Simulation summary

SiO2/Si(111) interface, Si atom (bonded to 3 O at 1.62 to 1.64 Å and 1 Si at 2.45 Å; 1.3 Å from the defect's centre; 6.1 Å into the amorphous SiO2 from the other interface) at an O vacancy (charge 0; 5.6 Å into the amorphous SiO2 from the interface) in a stack by PBEsol ΔSCF on HSE06 geometries (remark: atoms' shifts narrowly missed their lab check; one small model of the interface; the frozen core made Si's shifts 12% too large in test molecules) -> ΔBE (Si 2p, same atom, with defect minus without) -0.68 eV, initial-state Si 2p binding energy shift relative to the same atom in the defect-free structure -0.21 eV, final-state (screening) contribution to the Si 2p binding energy shift relative to the same atom in the defect-free structure -0.47 eV